Simulation summary

gaseous MoCl(PMe3)2, name: chlorobis(trimethylphosphine)molybdenum by G0W0@ωB97X-D3(BJ)//ωB97X-D3(BJ) (remark: not checked against measurements) -> BE of occupied level 19 (levels counted from the highest, degeneracies grouped) 15.8 eV, BE of occupied level 20 (levels counted from the highest, degeneracies grouped) 18.0 eV, BE of occupied level 21 (levels counted from the highest, degeneracies grouped) 22.4 eV, BE of occupied level 22 (levels counted from the highest, degeneracies grouped) 22.6 eV, BE of occupied level 23 (levels counted from the highest, degeneracies grouped) 24.4 eV
gaseous SbOCl2, name: dichlorooxoantimony by G0W0@ωB97X-D3(BJ)//ωB97X-D3(BJ) (remark: not checked against measurements) -> BE of occupied level 19 (levels counted from the highest, degeneracies grouped) 28.7 eV, BE of occupied level 20 (levels counted from the highest, degeneracies grouped) 30.8 eV
gaseous MoCp(allyl)(CO)2, name: (allyl)dicarbonyl(cyclopentadienyl)molybdenum by G0W0@ωB97X-D3(BJ)//ωB97X-D3(BJ) (remark: not checked against measurements) -> BE of occupied level 19 (levels counted from the highest, degeneracies grouped) 21.6 eV, BE of occupied level 20 (levels counted from the highest, degeneracies grouped) 23.0 eV, BE of occupied level 21 (levels counted from the highest, degeneracies grouped) 25.0 eV, BE of occupied level 22 (levels counted from the highest, degeneracies grouped) 27.3 eV, BE of occupied level 23 (levels counted from the highest, degeneracies grouped) 33.2 eV
gaseous V(NEtMe)3, name: tris(ethylmethylamido)vanadium by G0W0@ωB97X-D3(BJ)//ωB97X-D3(BJ) (remark: not checked against measurements) -> BE of occupied level 19 (levels counted from the highest, degeneracies grouped) 15.0 eV, BE of occupied level 20 (levels counted from the highest, degeneracies grouped) 15.3 eV, BE of occupied level 21 (levels counted from the highest, degeneracies grouped) 15.6 eV, BE of occupied level 22 (levels counted from the highest, degeneracies grouped) 15.8 eV, BE of occupied level 23 (levels counted from the highest, degeneracies grouped) 19.0 eV, BE of occupied level 24 (levels counted from the highest, degeneracies grouped) 21.1 eV
gaseous Si(NMe2)2(OiPr), name: bis(dimethylamido)(isopropoxo)silicon by G0W0@ωB97X-D3(BJ)//ωB97X-D3(BJ) (remark: not checked against measurements) -> BE of occupied level 19 (levels counted from the highest, degeneracies grouped) 20.2 eV, BE of occupied level 20 (levels counted from the highest, degeneracies grouped) 20.7 eV, BE of occupied level 21 (levels counted from the highest, degeneracies grouped) 20.9 eV, BE of occupied level 22 (levels counted from the highest, degeneracies grouped) 22.6 eV, BE of occupied level 23 (levels counted from the highest, degeneracies grouped) 22.9 eV, BE of occupied level 24 (levels counted from the highest, degeneracies grouped) 24.5 eV
gaseous Ta(NEtMe)3, name: tris(ethylmethylamido)tantalum by G0W0@ωB97X-D3(BJ)//ωB97X-D3(BJ) (remark: not checked against measurements) -> BE of occupied level 19 (levels counted from the highest, degeneracies grouped) 21.5 eV, BE of occupied level 20 (levels counted from the highest, degeneracies grouped) 23.8 eV, BE of occupied level 21 (levels counted from the highest, degeneracies grouped) 27.1 eV
gaseous Ru(C6H6)(cod), name: (benzene)(1,5-cyclooctadiene)ruthenium by G0W0@ωB97X-D3(BJ)//ωB97X-D3(BJ) (remark: not checked against measurements) -> BE of occupied level 19 (levels counted from the highest, degeneracies grouped) 16.3 eV, BE of occupied level 20 (levels counted from the highest, degeneracies grouped) 16.4 eV, BE of occupied level 21 (levels counted from the highest, degeneracies grouped) 17.4 eV, BE of occupied level 22 (levels counted from the highest, degeneracies grouped) 17.9 eV, BE of occupied level 23 (levels counted from the highest, degeneracies grouped) 18.7 eV, BE of occupied level 24 (levels counted from the highest, degeneracies grouped) 20.0 eV
gaseous Si(NMe2)2(OMe), name: bis(dimethylamido)(methoxo)silicon by G0W0@ωB97X-D3(BJ)//ωB97X-D3(BJ) (remark: not checked against measurements) -> BE of occupied level 19 (levels counted from the highest, degeneracies grouped) 20.2 eV, BE of occupied level 20 (levels counted from the highest, degeneracies grouped) 20.8 eV, BE of occupied level 21 (levels counted from the highest, degeneracies grouped) 22.3 eV, BE of occupied level 22 (levels counted from the highest, degeneracies grouped) 22.9 eV, BE of occupied level 23 (levels counted from the highest, degeneracies grouped) 27.6 eV, BE of occupied level 24 (levels counted from the highest, degeneracies grouped) 30.8 eV